A (010)-oriented surface of orthorhombic Sc2NiAs (Amm2) (5.5-Å-thick slab) was studied in HSE06, where its D(E) averaged from about 0.2 eV below to about 0.2 eV above E_F equals 0.532 states/eV per atom.
Within vdW-DF-C09, a (100)-oriented surface of triclinic HgTl4S2 (P-1) (7.8-Å-thick slab) is found to have an electron affinity (EA) of 3.4 eV.
An antimony dopant on a silicon site (site 2 of 2) in monoclinic Mg3Y2Si3N8 (Pm) (on 1 of 6 sublattice sites) was studied in LDA (remark: doubtful: it includes the strain energy of another functional's geometry), where its substitutional energy equals 5.6 eV.
Within HSE06, the (100) surface of orthorhombic BeSiN2 (Pna21) (10.0 Å film) is found to have a calculated E_g (direct) of 3.862 eV.
Within LDA, neutral antisite palladium on the aluminum sublattice in tetragonal Mg5PdAl (P4/mmm) (56-atom supercell) is found to have a D(E) averaged from about 0.4 eV below to about 0.4 eV above E_F of 0.368 states/eV per atom.
Within PBEsol+DMFT, Ti2NbFe (Cmmm) is found to have a largest long-lived d-shell local moment in the paramagnetic state of 0.207 μ_B, a largest instantaneous d-electron local moment of 1.752 μ_B and a QP mass enhancement of 1.219.
An antimony dopant on a germanium site in trigonal Mg3Sc3CuGe2 (P31m) (on 1 of 6 sublattice sites) was studied in PBEsol, where its D(E) averaged from about 0.4 eV below to about 0.4 eV above E_F equals 0.545 states/eV per atom.
Within SG4, monoclinic In5Ga3Te2Se4S2 (Pm) is found to have a calculated band-gap energy of 0.6 eV.